{"compound": "orthorhombic Co₃Pt₂Ni₃", "space_group": "Pmmm", "system": "manganese dopant on a cobalt site (MnCo) (next to 2 Co, 6 Ni and 4 Pt), 1/12 substitution", "method": "PBEsol", "density of states within about 0.4 eV of the Fermi level [states/eV per atom]": 1.205, "spin polarisation near the Fermi level [%]": -54.80, "net spin moment of the cell [μB]": 34.88, "largest spin moment on one atom [μB]": 3.231}
{"compound": "CsHg2", "space_group": "Fd-3m", "method": "optB88-vdW", "remark": "doubtful", "density of states within about 0.4 eV of the Fermi level [states/eV per atom]": 0.600}
{"compound": "monoclinic HfZr₂TiSi₄", "space_group": "Pm", "system": "niobium dopant on a zirconium site (NbZr) (site 4 of 4), 25% Nb doping", "method": "PBEsol", "density of states within about 0.4 eV of the Fermi level [states/eV per atom]": 0.369}
{"compound": "cubic ReO3", "space_group": "Pm-3m", "system": "N substituting for O, 1 in 24", "method": "PBE", "remark": "doubtful", "density of states within about 0.4 eV of the Fermi level [states/eV per atom]": 0.216}
{"compound": "rhombohedral TiAlO₃", "space_group": "R3c", "method": "PBEsol", "density of states within about 0.4 eV of the Fermi level [states/eV per atom]": 0.496, "spin polarisation near the Fermi level [%]": 91.73, "largest spin moment on one atom [μB]": 0.679}
{"compound": "rhombohedral ordered GeS₁.₅Se₀.₅", "space_group": "R3̄m", "method": "PBE", "remark": "doubtful", "density of states within about 0.4 eV of the Fermi level [states/eV per atom]": 0.191}
{"compound": "hexagonal MoP", "space_group": "P6₃/mmc", "method": "WC", "density of states within about 0.4 eV of the Fermi level [states/eV per atom]": 0.418}
{"compound": "hexagonal NiSe", "space_group": "P63/mmc", "method": "LDA", "density of states within about 0.4 eV of the Fermi level [states/eV per atom]": 0.711}